DFT results

detailed balance with unit sticking on r2SCAN+rVV10//rev-vdW-DF2 gives C2H4 adsorbed on Mo(111) (remark: the same calculation in rev-vdW-DF2 missed its lab check on binding energies) a log10 of the desorption rate constant in s⁻¹ (200 °C) of -2.4, a log10 of the desorption rate constant in s⁻¹ (300 °C) of 0.9 and a log10 of the desorption rate constant in s⁻¹ (400 °C) of 3.1. detailed balance with unit sticking on optB88-vdW//rev-vdW-DF2 predicts that SiH2F2 adsorbed on Si-terminated CoSi2(111) (remark: the same calculation in rev-vdW-DF2 missed its lab check on binding energies) has a log10 of the desorption rate constant in s⁻¹ (200 °C) of 12.6, a log10 of the desorption rate constant in s⁻¹ (300 °C) of 12.9 and a log10 of the desorption rate constant in s⁻¹ (400 °C) of 13.1.